DFT results

Calculations on a Ga atom (neighbours O at 1.84, 1.85, 1.86 and 1.86 Å; nearest metal In at 3.04 Å; 1.95 Å from the defect) at an O vacancy (charge +2; the missing O was bonded to 2 In, 1 Ga and 1 Zn; nearest metals Zn at 1.9 Å, Ga at 2.0 Å, In at 2.3 Å, In at 3.1 Å and In at 3.6 Å) in amorphous InGaZnO4 of low density (5.24 g/cm³) with HSE06 ΔSCF on r²SCAN geometries (remark: not checked against measurements; a learned potential made the glass; includes a lasting rearrangement of the glass; without the cell's charged background, about 0.2 eV higher per unit of positive charge) yield a core-level Ga 2p binding-energy shift (relative to its element's mean in the defect-free film) of -0.59 eV.